Simulation summary

Crystal	Symmetry	Functional	Remark	Formation energy per atom [eV per atom]	expt.
hexagonal VSe (vanadium monoselenide)	P6_3mc	PW91	doubtful: it includes the strain energy of another functional's geometry	-0.23	-
tetragonal TaTiO4	P-4m2	PBEsol	-	-2.82	-
rhombohedral ZnMnTe2	R3m	PET-OMat-S (machine-learned potential)	not the ground state	-0.29	-
rhombohedral CuCoSi2As2	R3m	AM05	doubtful: it includes the strain energy of another functional's geometry	-0.03	-
tetragonal Ni3Co3Mn2	P-4m2	PBE	-	-0.01	-
monoclinic Cu3AgNi2	Pm	PBEsol	-	0.10	-
Er4Ni5Ge6	Cmc21	PBE	-	-0.60	-
rutile PtO2	P42/mnm	LDA	doubtful: it includes the strain energy of another functional's geometry	-0.81	PtO2 (phase not stated): formation enthalpy -133.98 kJ/mol (298 K)